Within AM05, tetragonal ZrO2 is found to have a calculated lowest direct band-gap energy E_dir of 3.996 eV. In experiments on ZrO2 (tetragonal, P42/nmc), the smallest direct gap is 5.87 eV (film, nanostructure, 5 nm layers in Al2O3 nanolaminate, Al2O3 absorption subtracted, optical transmission and reflection).
Within WC, rhombohedral MgSiO3 (space group R3c) (biaxial ε_∥ = -1.2%, (0001) plane) is found to have a calculated lowest direct band-gap energy E_dir of 5.335 eV. Measurements on unstrained MgSiO3 (enstatite, Pbca) find a band gap of 8.8 eV (300 K, normal-incidence specular reflectance).
Within PBE+D3(BJ), Mo4S5Se3 (space group P3m1) is found to have a calculated lowest direct band-gap energy E_dir of 0.789 eV.
Within DFT-PBE, Sc5InN6 (space group P2/m) is found to have a calculated lowest direct band-gap energy E_dir of 0.556 eV.